At the WC level, tetragonal MnCa2O4 [No. 139] (remark: not the ground state) shows a total magnetic moment per atom of 0.43 μB per atom.
According to PBEsol+U, trigonal Bi2MnO6 [No. 162] (cell parameters taken from MgBi2O6) has a total magnetic moment per atom of 0.38 μB per atom.